Simulation summary

Interstitial H in B4 zinc(II) oxide (charge +1, atom: O with 1 H at 0.97 Å and 3 Zn at 2.05 Å, 1.0 Å from the defect) was studied in r2SCAN, where its Bader charge of O (ground state) equals -1.27 e and its change in the Bader charge of O (from the perfect crystal) equals 0.00 e.